Simulation summary

Formula; Space group; Case; expt.; Functional; Result
γ-TiAl; P4/mmm; -; TiAl (phase not stated): band gap 0 eV (metallic, no gap); HSE03; calculated bandgap energy 0.00 eV
HfTiAg3; P4mm; -; -; DFT (PBEsol); "theoretical density 10.54 g/cm^3; mean nearest-neighbor separation 2.810 Å; lattice constant a 3.390 Å; lattice parameter c 15.09 Å; average Ag-site bond length (first coordination sphere) 2.876 Å"
tetragonal La2Cu3ZnSn4; P-4m2, No. 115; under biaxial strain of +1.5% in the (001) plane; -; PET-OMat-S (machine-learned potential); atomic volume 22.4 A^3/atom
monoclinic KCl2; C2/m, No. 12; -; -; vdW-DF-cx; "Voigt–Reuss–Hill shear modulus 5.66 GPa; isotropic Young's modulus in the Voigt–Reuss–Hill (VRH) scheme 14.80 GPa; VRH Poisson's ratio 0.307; longitudinal wave speed cL in a polycrystal 3.261 km s⁻¹; vt (polycrystal) 1.720 km s⁻¹"
tetragonal AgLi8; I4/mmm, No. 139; -; -; DFT (PBEsol); ΔEf -0.06 eV per atom
LaYRh2In4; C2/m; at 4.5 GPa; -; SCAN; density of states N(E) averaged over approximately EF ± 0.4 eV 0.453 states/eV per atom
monoclinic NaZrPO5; C2/c, No. 15; under biaxial strain of +2.4% in the (001) plane; -; DFT (PBEsol); "median photon energy of the optical transitions 9.232 eV; E_strained − E_unstrained 6.544 meV atom⁻¹; average in-plane stress (σxx + σyy)/2 (tensile > 0) 3.606 GPa"
tetragonal V2RhCo; P4/mmm, No. 123; -; -; HISS; calculated bandgap energy 0.00 eV